Simulation summary

compound	symmetry	system	method	CBM depth below vacuum [eV]
ZnBe$_2$Se$_3$	Cc	(3 3 $\bar{1}$) surface, top layer Se, then ZnBe$_2$Se$_2$, from the bulk band edges	r2SCAN	2.98